Simulation summary

Compound & Symmetry & Functional & Remark & ΔE$_{mix}$ vs. Cm ZnCd$_4$Se$_2$Te$_3$ and Cm ZnCd$_4$S$_2$Te$_3$ [meV per atom] \\
\hline
monoclinic ordered Zn$_{0.2}$Cd$_{0.8}$Se$_{0.2}$S$_{0.2}$Te$_{0.6}$ & Cm, monoclinic & HSE12 & doubtful: it includes the strain energy of another functional's geometry & 4.545 \\